Simulation summary

Task: estimate the r2SCAN meta-GGA result for cubic RuAl (Pm-3m) (sheared along [001] on the (110) plane with hydrostatic pressure held at 4 GPa, remaining stresses relaxed, stress and strain referenced to the hydrostatically compressed crystal) (remark: run without spin, though a magnetic state lies lower at the highest stress).
Answer: d(Ru–Al) of the most stretched bond at shear strain γ = 17.5% 2.846 Å